Simulation summary

When a Ga atom (neighbours O at 1.84, 1.84, 1.85 and 1.95 Å; H at 1.96 Å; nearest metal Zn at 2.84 Å; 1.96 Å from the defect) at an O vacancy with one H 2.5 Å away (charge 0; as H on metal; the missing O was bonded to 1 Ga and 2 Zn; the metals nearest to the vacant site are Ga at 1.6 Å, Zn at 1.7 Å, Zn at 2.3 Å, Ga at 3.2 Å and Ga at 3.4 Å) in amorphous Ga-Zn-O with Ga:Zn = 1:1 is calculated with r2SCAN (remark: not checked against measurements; a learned potential made the glass; this method's Ga and In couplings were 30 to 70% too small in two measured radicals; the isotropic part lacks core polarization; this form is never the stable one in HSE06), the isotropic average Tr(A)/3 of the ⁶⁹Ga hyperfine tensor is -20.8 MHz, the ⁶⁹Ga principal hyperfine coupling (smallest in magnitude) is -16.4 MHz, the ⁶⁹Ga HFC tensor principal value of intermediate magnitude is -22.6 MHz and the largest-magnitude principal component of the gallium-69 hyperfine interaction is -23.5 MHz.
When a Ga atom (neighbours O at 1.84, 1.84, 1.85 and 1.87 Å; nearest metal Ga at 3.06 Å; 4.77 Å from the defect) at an O vacancy with one H 3.1 Å away (charge 0; as a hydroxyl; the missing O was bonded to 1 In and 2 Ga; the metals nearest to the vacant site are Ga at 1.5 Å, Ga at 1.5 Å, Ga at 3.0 Å, In at 3.0 Å and In at 3.4 Å) in amorphous In-Ga-O with In:Ga = 1:5 is calculated with r2SCAN (remark: not checked against measurements; a learned potential made the glass; this method's Ga and In couplings were 30 to 70% too small in two measured radicals; the isotropic part lacks core polarization; this form is never the stable one in HSE06), the isotropic average Tr(A)/3 of the ⁶⁹Ga hyperfine tensor is 146 MHz, the ⁶⁹Ga principal hyperfine coupling (smallest in magnitude) is 143 MHz, the ⁶⁹Ga HFC tensor principal value of intermediate magnitude is 144 MHz and the largest-magnitude principal component of the gallium-69 hyperfine interaction is 151 MHz.
We ran HSE06 on r2SCAN geometries on a Ga atom (neighbours O at 1.80, 1.83, 1.85 and 1.86 Å; nearest metal Ga at 3.12 Å; 4.22 Å from the defect) at an O vacancy holding one H (charge 0; as H on metal; the missing O was bonded to 3 Ga and 1 Zn; nearest metals Ga at 1.6 Å, Ga at 1.9 Å, Ga at 2.0 Å, Zn at 2.6 Å and Ga at 3.5 Å) in amorphous Ga-Zn-O with Ga:Zn = 5:1 (remark: not checked against measurements; a learned potential made the glass; this method's Ga and In couplings were 30 to 70% too small in two measured radicals; the isotropic part lacks core polarization; this form is never the stable one in HSE06) and found that its isotropic average Tr(A)/3 of the ⁶⁹Ga hyperfine tensor is 93.0 MHz, its ⁶⁹Ga principal hyperfine coupling (smallest in magnitude) is 90.0 MHz, its ⁶⁹Ga HFC tensor principal value of intermediate magnitude is 91.0 MHz and its largest-magnitude principal component of the gallium-69 hyperfine interaction is 99.0 MHz.